Simulation summary

| crystal | space group | case | theory | result |
|---|---|---|---|---|
| GaNbO2 | P21 | no spin | r²SCAN | density 5.89 g/cc; energy of cohesion 5.79 eV atom⁻¹; density of states at the Fermi energy 0.096 per eV per atom |
| BaMn2SbP | I4mm | - | r²SCAN | density 5.41 g/cc; formation energy ΔE_cp relative to the most competing phases 29 meV per atom; energy of cohesion 3.76 eV atom⁻¹ |